{"formula": "amorphous-phase InGaZnO4", "case": "O atom (neighbours Ga at 1.84 Å (which has 4 O), Zn at 2.02 Å (4 O), In at 2.11 Å (5 O); 3.22 Å from the defect) at an O vacancy (charge +2; the missing O was bonded to 4 Zn; nearest metals Zn at 2.3 Å, Zn at 2.4 Å, Zn at 2.4 Å, Zn at 3.3 Å and Zn at 3.4 Å)", "xc": "r²SCAN with a full core hole", "remark": "such values missed their lab check; a learned potential made the glass", "O K-edge absorption onset shift relative to the same atom without the defect [eV]": -0.90, "E_centroid(with defect) − E_centroid(without defect) for the same atom's O K-edge absorption [eV]": 0.09}